We ran PBE+D2 on monoclinic Ge4SSe2Te (No. 6) (Pm order with 44% unlike pairs) (remark: doubtful: it includes the strain energy of another functional's geometry) and found that its energy difference ΔE with respect to the Pm arrangement having 22% dissimilar-atom pairs is 0.184 meV per atom.

We ran PET-MAD-S 1.6 (machine-learned potential) on tetragonal CsKNO8I (No. 119) (+2.4% uniaxial strain along [110]) and found that its average volume per atom is 18.5 A^3/atom.

We ran PBEsol+U on TiSiO4 (Cmmm) and found that its electron band mass is 0.86 m_0.

We ran PET-OMat-S (machine-learned potential) on hexagonal SiGe (No. 194) (+2.4% uniaxial strain along [11-20]) and found that its lowest q = 0 optical phonon frequency ν_opt (minus sign if imaginary) is 63.78 cm^-1.